{"compound": "BaCu2S4Sn", "space_group": "I222, No. 23", "system": "at p = 1 GPa", "method": "PET-OMat-S (machine-learned potential)", "volume [Å³/atom]": 24}
{"compound": "ordered MnAl1.5Ga1.5", "space_group": "C222, No. 21", "system": "-1.2% (001) biaxial strain", "method": "PBEsol", "remark": "doubtful", "energy relative to the unstrained cell [meV/atom]": 3.177}
{"compound": "ordered InSb0.5As0.5", "space_group": "P-4m2, No. 115", "system": "-0.5% strain applied along the [110] axis", "method": "r2SCAN", "volume [Å³/atom]": 32}
{"compound": "As5Ga6InSb2", "space_group": "Imm2, No. 44", "method": "r2SCAN", "formation energy [eV/atom]": -0.4}
{"compound": "C5N4", "space_group": "R3c, No. 161", "system": "applied [1-100]–[11-20] shear of +2.25%", "method": "DD-RSH-CAM", "theoretical smallest direct gap [eV]": 10.29}
{"compound": "Ga4IrPtSr2", "space_group": "Amm2, No. 38", "method": "r2SCAN", "density of states within about 0.2 eV of the Fermi level [states/eV per atom]": 0.414}
{"compound": "FePd2Se2", "space_group": "Ibam, No. 72", "system": "-2.4% strain applied along the [010] axis", "method": "r2SCAN", "magnetic moment [μB/atom]": 0.5}
{"compound": "C4H3F2N", "space_group": "Pbca, No. 61", "system": "at p = 2 GPa", "method": "r²SCAN+D3(BJ)", "electron effective mass [m_e]": 0.64}
{"compound": "ScHf2Fe9", "space_group": "R-3m", "system": "-3% uniaxial strain along [0001]", "method": "r2SCAN", "magnetic moment [μB/atom]": 1.5}
{"compound": "LaZnGa2Al4", "space_group": "P4/mmm", "method": "TM", "volume [Å³/atom]": 19}
{"compound": "CoPd4Zn", "space_group": "P4/mmm, No. 123", "method": "v2-sregTM", "density of states within about 0.2 eV of the Fermi level [states/eV per atom]": 0.662, "spin polarisation near the Fermi level [%]": -46.79, "largest spin moment on one atom [μB]": 2.078}
{"compound": "cubic CaO3V", "space_group": "Pm-3m, No. 221", "method": "r2SCAN", "remark": "doubtful: the smearing may have much effect on the result", "magnetic moment [μB/atom]": 0.2}
{"compound": "CNa4SeSr", "space_group": "P-6m2, No. 187", "method": "MACE-MPA-0 (machine-learned potential)", "remark": "doubtful: it relaxed to a cell whose proportions differ from the given one's by over 8%", "shear modulus (Hill average) [GPa]": 2.70, "Young's modulus (Hill average) [GPa]": 7.85, "elastic constant C11 [GPa]": 40.67, "elastic constant C12 [GPa]": 38.56, "elastic constant C13 [GPa]": 19.41, "elastic constant C33 [GPa]": 29.12}
{"compound": "LiSbS2", "space_group": "Pnma", "method": "rev-vdW-DF2", "onset of strong absorption (10 per μm) [eV]": 2.112, "reflectance at 589 nm [%]": 35.66, "refractive index at 589 nm": 3.908, "extinction coefficient at 589 nm": 0.457, "refractive index at 193 nm": 1.475, "extinction coefficient at 193 nm": 1.535}
{"compound": "CoNi3Pd", "space_group": "Imm2, No. 44", "system": "uniaxial [001] strain of +2.4%, laterally clamped", "method": "PBEsol", "density of states within about 0.2 eV of the Fermi level [states/eV per atom]": 1.402, "spin polarisation near the Fermi level [%]": -76.73, "largest spin moment on one atom [μB]": 1.826, "energy relative to the unstrained cell [meV/atom]": 6.453, "uniaxial stress, positive in tension [GPa]": 7.507}
{"compound": "IrPd", "space_group": "I41/amd, No. 141", "method": "HSE06", "remark": "without LO-TO splitting", "highest zone-center phonon [cm-1]": 245}